Calculated properties

Calculations on diffusion of the pair of substitutional Cl and a vacancy on Si sites along the (103)[010] symmetric tilt grain boundary in C11b WSi2 with RPBE (remark: not checked against measurements) yield a migration energy along [010] of 2.47 eV, a migration energy along [-301] of 2.86 eV, a migration barrier along the easiest direction, referenced to bulk of 1.11 eV and a migration barrier in the easiest direction minus the bulk's, plus the segregation energy of -0.50 eV.
With PBEsol, we obtain for interstitial W diffusion in rutile GeO2 (P42/mnm, tetragonal) (path: the lowest for long-range travel along one line, charge +3) (remark: not checked against measurements) a migration energy of 2.41 eV.
Calculations on vacancy-mediated Fe diffusion in MoC (P-6m2, hexagonal) (on C's site, paired with a vacancy of C) with r²SCAN (remark: not checked against measurements; a lower path may be missing; activation energies built on it missed their lab check) yield a migration barrier within the (001) plane of 2.63 eV, an upper bound on the migration barrier for three-dimensional diffusion of 4.37 eV and a peak energy of the highest impurity–vacancy exchange step, measured from the most strongly bound impurity–vacancy pair of 2.63 eV.
Calculations on diffusion of the pair of substitutional S and a vacancy on Si sites along the coincidence interface of tetragonal MoSi2(110) with Si-terminated 3C-SiC(111) (matched at 4:9 surface cells, rotated by 0.1°, SiC strained by -2% and -2.3%) with RPBE (remark: the same calculation in r2SCAN missed its lab check; an idealized interface) yield a migration energy along [-111] of 2.22 eV, an in-plane diffusion barrier ⊥ [-111] of 2.22 eV, a migration barrier along the easiest direction, referenced to bulk of 1.18 eV and a migration barrier in the easiest direction minus the bulk's, plus the segregation energy of -0.62 eV.
Calculations on interstitial Mo diffusion in cubic BN (path: the lowest for long-range travel, charge +2) with HSE06 (remark: not checked against measurements) yield a migration energy of 1.60 eV.
With r²SCAN, we obtain for diffusion of the O self-interstitial along the (011) twin boundary in monoclinic HfO2 (charge -2) (remark: this method missed its lab check; no finite-size charge correction; the two grains differ in potential) a migration energy along [100] of 1.09 eV, an in-plane diffusion barrier ⊥ [100] of 1.09 eV and a migration barrier along the easiest direction, referenced to bulk of 0.86 eV.
Calculations on Bi migration by the interstitial mechanism in Ta5N6 (P63/mcm) with PBEsol on r²SCAN geometries (remark: not checked against measurements; a lower path may be missing; may be a little too low, as the path may rely on the cell's periodic images) yield a migration barrier within the (001) plane of 3.43 eV, an upper bound on the migration barrier for three-dimensional diffusion of 7.11 eV, a highest saddle-point energy along the Bi diffusion path relative to bulk Bi of 11.02 eV and a migration barrier for purely interstitial diffusion, without occupying a host lattice site of 13.51 eV.
With RPBE, we obtain for diffusion of the pair of substitutional Mo and a vacancy on Al sites along the (112)[1-10] symmetric tilt grain boundary in θ-CuAl2 (remark: not checked against measurements; the defect's lowest form includes an antisite, and might come apart; a path might leave an antisite behind; a lower path may exist) a migration energy along [1-10] of 1.73 eV, a migration energy along [11-1] of 1.73 eV, a migration barrier along the easiest direction, referenced to bulk of 0.52 eV and a migration barrier in the easiest direction minus the bulk's, plus the segregation energy of -0.56 eV.